Computed values

Formula & Symmetry & Case & Method & Remark & Result \\
\hline
rutile TiO2 & P42/mnm & Ba on Ti's site, with the pure elements as reservoirs & HSE06 hybrid DFT & a hybrid suits this metal reservoir poorly; not checked against measurements & midgap formation energy 7.13 eV; most stable charge state with the Fermi level at midgap -2 e; formation energy E$_f$ of the defect with charge 0 for a Fermi level at the top of the valence band 7.81 eV; formation energy E$_f$ of the defect with charge -2 for a Fermi level at the top of the valence band 10.53 eV \\
Al(C$_2$H$_5$)$_3$* → Al(C$_2$H$_5$)$_2$* + C$_2$H$_5$* on Al-terminated Al$_3$Ti(110) & - & - & harmonic transition-state theory on optB88-vdW//rev-vdW-DF2 & the same calculation in rev-vdW-DF2 missed its lab check on barriers; it probably has a faster way to split; no saddle, as the path falls straight to the products; a reactant or product has no intact minimum; further bonds break past the saddle & log₁₀(k_−1/s⁻¹), reverse step, per site with θ = 1 for each reacting adsorbate, T = 300 °C 9.6 \\
reaction SiI* → I* + Si* on Si-terminated hexagonal MoSi2(10-11) & - & - & harmonic transition-state theory on RPBE//rev-vdW-DF2 & the surface itself rearranges; the barrier may be too low, as DFT didn't follow the whole path & log₁₀(k_−1/s⁻¹), reverse step, per site with θ = 1 for each reacting adsorbate, T = 300 °C 7.5 \\
amorphous SiO2 with 4.1 OH per nm² & - & gain peak (mostly the bend of OH bonded to Si) in the infrared difference spectrum (after less before, reacting groups only, field normal to the surface, 20 cm-1 line width) of the step O-H* + SiMe3Cl → O-SiMe3* + HCl, 1.5 nm² cell & r2SCAN+rVV10 & not checked against measurements; one small patch, and a learned potential made the glass; the product may have lower forms & IR intensity gain per cell, expressed as a single line of equal peak height 48 km/mol \\
bare TiN(100) & - & reaction [C5HF6O2]* + Ru(tmm)(CO)3 → [C5HF6O2]Ru(tmm)(CO)2* + CO (Ru(tmm)(CO)3 = tricarbonyl(trimethylenemethane)ruthenium) at a full inhibitor layer of hexafluoroacetylacetone (enol) (bound by Hhfac → C5HO2F6* + ½ H2; 2.8 per nm²), 1.78 nm² cell, gas at 10 Pa & transition-state theory on r2SCAN+rVV10 & not checked against measurements; from a constrained structure, not a true saddle; its electronic state is in doubt; with estimated vibrations & log₁₀ of the Arrhenius prefactor for the surface reaction starting from the adsorbed state, in s⁻¹, at 250 °C 11.3; log10 of the first-order rate constant for reaction of the adsorbed species, in s⁻¹, at 250 °C -41.4 \\
clean Ge(001)-(2×1) & - & reaction SiCl2(g) → SiCl2* (addition to dangling bonds; the Si atom bridges the two sites) at neighbouring atoms of two dimers in one row (bare Ge and bare Ge), slab model with a 2.56 nm² lateral cell & RPBE//r2SCAN+rVV10 & not checked against measurements & reaction energy from separated reactants to product -1.27 eV \\
gaseous CF3CH2CHF2 & - & name: 1,1,1,3,3-pentafluoropropane & B2GP-PLYP-D3(BJ)//ωB97X-D3(BJ) & not checked against measurements; the ion is at best metastable & adiabatic EA with rearrangement of the anion -0.38 eV; anion VDE (rearranged anion structure) 2.01 eV \\
beta-Si$_3$N$_4$ & #176 & substitutional Ca on the Si site (CaSi), q = -2, without phonon-carrier scattering, orientational average & PBEsol (partly with r2SCAN force constants) + T-matrix and Boltzmann transport & the same calculation in r2SCAN missed its lab check on dopants that give free carriers; the defect's scattering is probably a little low; this method makes the pure crystal's conductivity far too high & 300 K lattice thermal conductivity at a defect density of 1E17 cm-3 162 W/mK; κ$_{lat}$(300 K) at a defect concentration of 1×10¹⁸ cm⁻³ 154 W/mK; 300 K lattice thermal conductivity at a defect density of 1E19 cm-3 114 W/mK; κ$_{latt}$(300 K) at a defect concentration of 1×10²⁰ cm⁻³ 48.2 W/mK \\
a single Ir adatom at an A step (with a square microfacet), with Co in every second site of its edge, of Ir(111) & - & - & transition-state theory on PBEsol & the same calculation in r2SCAN+rVV10 missed its lab check on barriers; the adatom is metastable, as it's lower once it enters or rearranges the surface; the added element's arrangement is assumed & k$_{hop}$,down per path (T = 25 °C) 0.32 s⁻¹; k$_{hop}$,down per path (T = 100 °C) 120 s⁻¹; k$_{hop}$,down per path (T = 250 °C) 100000 s⁻¹; k$_{hop}$,down per path (T = 400 °C) 4.4e+06 s⁻¹ \\
cyclic CH$_2$CH$_2$CH$_2$CH$_2$CH$_2$ adsorbed on the Mo(321) surface & - & - & r2SCAN+rVV10//rev-vdW-DF2 & the same calculation in rev-vdW-DF2 missed its lab check on binding energies & harmonic Gibbs free energy of adsorption at 10 Pa and 200 °C 0.40 eV; harmonic Gibbs free energy of adsorption at 10 Pa and 300 °C 0.65 eV; harmonic Gibbs free energy of adsorption at 10 Pa and 400 °C 0.90 eV \\
an O vacancy with added H near the interface of amorphous SiO2 on amorphous InGaZnO4 & - & 5.6 Å into the amorphous SiO2 from interface 1 & r2SCAN meta-GGA & one site in one model; not checked against measurements & binding energy versus interstitial H 4.1 Å into amorphous SiO$_2$, positive if bound, n-type limit with E$_F$ at the a-InGaZnO$_4$ CBM 1.16 eV \\
thermal ALD of Al3Sc on Al/Sc-terminated Al3Sc(111) from Sc(N(CH3)2)3, then Al(CH3)3, then H2 & - & doses: 10 Pa for 2 s then 100 Pa for 10 s then 100 Pa for 10 s, with 5 s purges & a mean-field microkinetic model on optB88-vdW//rev-vdW-DF2 (worse than guessing on published processes) & this model missed its lab check; growth from the precursor alone may be false; the model has no sink for the precursor's carbon, so any that stays limits growth; saturation is unsure, as dense layers rebuild the surface; the cycles deposit an excess of the co-reactant's metal, with solid AlN favoured; the co-reactant alone keeps depositing its own metal & net Al gain per ALD cycle at a substrate temperature of 400 °C 1.7 atoms/nm²; net Sc gain per ALD cycle at a substrate temperature of 400 °C 0.00 atoms/nm² \\